Simulation summary

| compound | space group | case | method | remark | result |
|---|---|---|---|---|---|
| CH on Ru(0001) with 5.9 preadsorbed N atoms per nm² | - | 1.02 nm² cell | rev-vdW-DF2 | this method missed its lab check on clean surfaces | formation energy relative to CH4(g) and H2(g) 0.99 eV; change in E_ads with respect to the pristine surface (positive = less strongly bound) 0.56 eV |
| gaseous SeBr4 | - | name: selenium tetrabromide | ωB97X-D3(BJ) | - | charge on the Se atom from Hirshfeld population analysis (HPA) 0.41 e; lowest Br Hirshfeld atomic charge -0.25 e; most positive stockholder (Hirshfeld) charge of any Br atom 0.04 e |
| a-In-Ga-O (In:Ga = 1:5) containing an O_i defect | - | at a site where it rests at charge 0 as a peroxide ion, with O bonded to Ga at 1.89 Å, In at 2.19 Å, and O bonded to Ga at 1.92 Å, Ga at 1.99 Å, Fermi level at the conduction band minimum, against ½O2 | DD-PBE0 | a learned potential made the glass; not checked against measurements, and a related check on crystals missed; a single hole may be bound too weakly; one site in one model; a lower form of another sort isn't counted | ΔE_f (charge -1) -0.38 eV |
| 2H-molybdenum(IV) selenide | - | C replacing Mo (CMo) | DD-RSH-CAM | - | maximum stable charge state 1 e |
| dissociative ionization of gas-phase PH2(NCO) by electron impact to give PH(NCO)⁺ + H + 2e⁻ | - | - | r2SCAN-D4//ωB97X-D3(BJ) | not checked against measurements | 0 K thermochemical limit for the reaction 11.81 eV |
| bare W(110) | - | reaction Hf(MeCp)2Me(OMe) → C14H19HfO* + H* (by C-H scission; Hf(MeCp)2Me(OMe) = methoxo(methyl)bis(methylcyclopentadienyl)hafnium) at a full inhibitor layer of butylphosphonic acid (bound by BuPO3H2 → PC4H10O3* + ½ H2; 5.4 per nm²), less one molecule per cell,, 1.48 nm² cell | r2SCAN+rVV10 | not checked against measurements; from a constrained structure, not a true saddle; the reference layer relaxed to a lower form | transition-state level, with the zero of energy at the separated reactants 3.80 eV; energy barrier with respect to the adsorbed state 4.44 eV; ΔE‡ shift of the TS level by the inhibitor (inhibited − uninhibited, best site on each) 6.74 eV |
| layered hexagonal phase of Al0.67Sc0.33N with a lanthanum cation fraction of 16.7%, constrained to stay flat | - | stress-free, one quasi-random Al24Sc16La8N48 cell | r2SCAN+rVV10 | - | average Bader charge per Al atom 2.48 e; average Bader charge per Sc atom 1.89 e; average Bader charge per La atom 1.79 e; average Bader charge per N atom -2.17 e |
| gaseous SiHBr3 | - | 10 Pa in 100 Pa of N2 | unimolecular rate theory on ωB97M(2)//PBE0-D3(BJ) | the same calculation in ωB97M-V missed its lab check on main-group rates | log10 k_uni (k_uni in s⁻¹, summed over all one-step decomposition channels) at 100 °C -23.4; log10 k_uni (k_uni in s⁻¹, summed over all one-step decomposition channels) at 200 °C -15.5; log10 k_uni (k_uni in s⁻¹, summed over all one-step decomposition channels) at 300 °C -10.4; log10 k_uni (k_uni in s⁻¹, summed over all one-step decomposition channels) at 400 °C -6.9; T(k_tot = 0.01 s⁻¹) for one-step unimolecular decomposition 630 °C |
| CH3CCH* on Al-terminated Al3Ti(110) | - | - | optB88-vdW//rev-vdW-DF2 | the same calculation in rev-vdW-DF2 missed its lab check on binding energies | Gibbs free energy change on adsorption (harmonic) at 200 °C and 10 Pa -0.72 eV; Gibbs free energy change on adsorption (harmonic) at 300 °C and 10 Pa -0.45 eV; Gibbs free energy change on adsorption (harmonic) at 400 °C and 10 Pa -0.18 eV |
| fluorinated monoclinic HfO2(001), with 7.6 bridging F per nm² | - | surface O atom (bonded to 2 Hf, and to Mo of the adsorbate; 0.3 Å below the adsorbate-free surface's top heavy atom) beside intact adsorbed MoO2Cl2, coverage 0.95 per nm² | r2SCAN+rVV10 | one of several forms of this termination; the surface is metastable, as it has a lower form; partly dissociated, with a bond stretched by over 18% | length of the shortest oxygen–hafnium bond 2.06 Å; maximum O–Hf bond length 2.08 Å; r(O_surf–Mo_ads) 1.94 Å |
| hafnium zirconate | Pc | Zr vacancy (VZr), polar orthorhombic phase, Hf and Zr in alternate (001) planes, charge -1, spin 1/2, about C1 symmetry, nucleus: Zr with 7 O at 2.09 to 2.32 Å, 2.98 Å from the atom with the most spin | DD-PBE0 on HSE06 geometries | the state is in doubt | ⁹¹Zr nuclear quadrupole coupling constant (NQCC) -36.6 MHz; ∫(ρ↑ − ρ↓) dV over the atom's Voronoi cell 0.008 electrons |
| boron-doped wurtzite Al0.67Sc0.33N (2.08% of cation sites) | - | stress-free, one quasi-random Al31Sc16BN48 cell, uniform polarization reversal through the layered hexagonal structure | HSE06 on r2SCAN+rVV10 geometries | not checked against measurements | polarization switching barrier 94.2 meV per formula unit |